CdRb2GeS4 (space group I-4)
functional: r2SCAN meta-GGA
directionally averaged hole effective mass (harmonic mean): 1.234 m0

PtNa2I6 (space group R-3)
functional: DFT-LDA
directionally averaged hole effective mass (harmonic mean): 0.605 m0

CuAlSi2O6 (space group R32)
functional: r2SCAN meta-GGA
remark: doubtful
directionally averaged hole effective mass (harmonic mean): 3.102 m0

MgCdZnSe3 (space group Cm)
functional: GGA-PBEsol
directionally averaged hole effective mass (harmonic mean): 0.299 m0
Voigt–Reuss–Hill shear modulus: 18.38 GPa
VRH-averaged elastic modulus E: 49.51 GPa
isotropic Poisson ratio (VRH): 0.347
longitudinal wave velocity of the polycrystalline aggregate: 4.052 km s⁻¹

LiScNiSi (space group F-43m)
functional: r2SCAN meta-GGA
directionally averaged hole effective mass (harmonic mean): 0.394 m0

Al4CdP4S (space group R3m)
functional: DFT-LDA
directionally averaged hole effective mass (harmonic mean): 0.394 m0

ZrAg2CdS4 (space group I-4)
functional: WC
directionally averaged hole effective mass (harmonic mean): 1.038 m0

MgCsRbBr3Cl (space group Imm2)
functional: GGA-PBEsol
remark: doubtful
directionally averaged hole effective mass (harmonic mean): 2.071 m0

ordered CsSnTe2.5S0.5 (space group P1)
functional: GGA-PBEsol
remark: doubtful
directionally averaged hole effective mass (harmonic mean): 1.234 m0

Li4NI (space group P4/nmm)
functional: LAK
directionally averaged hole effective mass (harmonic mean): 1.035 m0

Tl2PbSe2O8 (space group R-3m)
functional: GGA-PBEsol
directionally averaged hole effective mass (harmonic mean): 2.554 m0
Voigt–Reuss–Hill shear modulus: 9.15 GPa
VRH-averaged elastic modulus E: 25.30 GPa
C11: 50.92 GPa
C12: 39.19 GPa

KHBr2 (space group R-3m)
functional: WC
directionally averaged hole effective mass (harmonic mean): 1.567 m0